DFT results

[r²SCAN] Pb₃GeO (Pm3̄m) (remark: doubtful): N(E) within ~0.2 eV of EF = 0.211 states/eV per atom
[r²SCAN] Re₇Nb₂ (P3̄m1): N(E) within ~0.2 eV of EF = 0.750 states/eV per atom
[LDA] NiRh₄Hf₃ (P4/mmm), keeping the Ti₃Rh₄Ni lattice (remark: doubtful: the average over energy may be far from the value at the Fermi level itself, and can even change the other way): N(E) within ~0.2 eV of EF = 0.433 states/eV per atom
[WC] gamma''-Ni₃Nb (I4/mmm), -0.75% equibiaxial strain in (001): N(E) within ~0.2 eV of EF = 0.415 states/eV per atom, average Fermi velocity = 4.037 10⁵ m/s
[r²SCAN] ZnNi₃ (I4/mmm): N(E) within ~0.2 eV of EF = 0.688 states/eV per atom, spin polarisation near the Fermi level = -51.78 %, maximum local spin moment = 0.479 μB
[BEEF-vdW] cobalt digermanide (CoGe₂) (C2/m), +3% equibiaxial strain in (001): N(E) within ~0.2 eV of EF = 0.570 states/eV per atom
[MS2] TiPt5P (P4/mmm), +3% biaxial strain in the (001) plane: N(E) within ~0.2 eV of EF = 0.650 states/eV per atom
[rMS-RPBEl] Zn₃Pt₂Y (P6/mmm) (remark: doubtful): N(E) within ~0.2 eV of EF = 0.450 states/eV per atom
[PBEsol] CoIrLaO₆ (P312) (remark: doubtful): N(E) within ~0.2 eV of EF = 0.428 states/eV per atom
[HSE06] Mo3Al (Fm-3m), on the lattice of Fe3Al: N(E) within ~0.2 eV of EF = 0.384 states/eV per atom, average Fermi velocity = 7.709 10⁵ m/s
[r²SCAN] Ag₂AuPt (R3̄m), +2.4% uniaxial deformation along [0001], cell otherwise fixed: N(E) within ~0.2 eV of EF = 0.336 states/eV per atom, average Fermi velocity = 9.992 10⁵ m/s, uniaxial stress (tension positive) = 4.452 GPa
[r²SCAN] Ni5GeSi (P4/mmm), +2% biaxial strain in the (110) plane: N(E) within ~0.2 eV of EF = 0.272 states/eV per atom, elastic strain energy = 9.367 meV/atom, average in-plane stress (tensile positive) = 6.448 GPa
[BEEF-vdW] Cu2CdGeSe2Te2 (Fmm2), -2.4% uniaxial strain along [100], other dimensions held: N(E) within ~0.2 eV of EF = 0.066 states/eV per atom, elastic strain energy = 4.015 meV/atom, uniaxial stress (tension positive) = -1.922 GPa
[LDA] SnGe (Amm2): N(E) within ~0.2 eV of EF = 0.371 states/eV per atom
[HSE06] PtTa₄Ti₅ (P4/mmm): N(E) within ~0.2 eV of EF = 1.067 states/eV per atom
[SOGGA] ordered Mg₀.₂₅Hg₀.₇₅S₀.₂₅Te₀.₇₅ (Pmm2): N(E) within ~0.2 eV of EF = 0.022 states/eV per atom
[PBEsol] Al₄PtSc₂Ge₂ (I4/mmm): N(E) within ~0.2 eV of EF = 0.372 states/eV per atom
[PBEsol] Nb₂RhIrBa₂F₂ (P4̄m2), keeping the Ba₂IrRhSb₂F₂ lattice: N(E) within ~0.2 eV of EF = 1.052 states/eV per atom
[r²SCAN] ScAuIn5 (P4/mmm), -1% uniaxial strain along [001]: N(E) within ~0.2 eV of EF = 0.403 states/eV per atom, elastic strain energy = 0.336 meV/atom, uniaxial stress (tension positive) = -0.642 GPa
[PBEsol] Ru₂MoTi (P4/mmm), -0.8% equibiaxial strain in (100) (remark: doubtful: the average over energy may be far from the value at the Fermi level itself, and can even change the other way): N(E) within ~0.2 eV of EF = 0.745 states/eV per atom
[PBEsol] molybdenum diarsenide (MoAs₂) (C2/m), -1% equibiaxial strain in (010): N(E) within ~0.2 eV of EF = 0.348 states/eV per atom, elastic strain energy = 3.851 meV/atom, average in-plane stress (tensile positive) = -3.675 GPa
[PBEsol] AlCuPt₂ (P2/m), +2% uniaxial deformation along [001], cell otherwise fixed: N(E) within ~0.2 eV of EF = 0.505 states/eV per atom, average Fermi velocity = 4.978 10⁵ m/s, elastic strain energy = 4.379 meV/atom, uniaxial stress (tension positive) = 5.215 GPa
[r²SCAN] ordered Ga₁.₅Al₀.₅NSb (Pm): N(E) within ~0.2 eV of EF = 0.152 states/eV per atom
[PBEsol] Pt₃V (P6₃/mmc) (remark: doubtful: two programs disagree under PBEsol): N(E) within ~0.2 eV of EF = 1.222 states/eV per atom, maximum local spin moment = 0.081 μB [experiment: Pt3V (phase not stated): ordered moment = 1 μB (for V, 1.7 K, atomically ordered)]
[HSE06] VTiAs2 (Pmc21): N(E) within ~0.2 eV of EF = 0.442 states/eV per atom
[TM] Sn₂BiAuCu (P3m1) (remark: doubtful: the cell isn't fully relaxed): N(E) within ~0.2 eV of EF = 0.435 states/eV per atom
[PBEsol] LaCaSe₂ (P4/mmm), +1.5% biaxial strain in (001), no Poisson relaxation: N(E) within ~0.2 eV of EF = 0.361 states/eV per atom, average Fermi velocity = 6.753 10⁵ m/s, elastic strain energy = 5.897 meV/atom, average in-plane stress (tensile positive) = 2.435 GPa
[r²SCAN] Ru₂CuAg₃ (Amm2), +0.75% equibiaxial strain in (001): N(E) within ~0.2 eV of EF = 0.644 states/eV per atom, spin polarisation near the Fermi level = -51.14 %, maximum local spin moment = 1.870 μB, elastic strain energy = 1.192 meV/atom, average in-plane stress (tensile positive) = 1.757 GPa
[LDA (VWN)] GaCoRuTa (F4̄3m), +2% equibiaxial strain in (111): N(E) within ~0.2 eV of EF = 0.699 states/eV per atom, average Fermi velocity = 2.465 10⁵ m/s, spin polarisation near the Fermi level = 26.67 %, maximum local spin moment = 0.628 μB
[mTASK] SnZn₂Pt (P6₃/mmc), keeping the PtZn₂Ge lattice (remark: doubtful: the k-mesh, or the interpolation on it, may be too coarse): N(E) within ~0.2 eV of EF = 0.171 states/eV per atom
[PBEsol] Ni3Ag3Sn2 (P4mm), -2.4% biaxial strain in the (001) plane: N(E) within ~0.2 eV of EF = 0.605 states/eV per atom, average in-plane stress (tensile positive) = -1.973 GPa
[BLYP] Co2AuAl4 (Imm2): N(E) within ~0.2 eV of EF = 0.497 states/eV per atom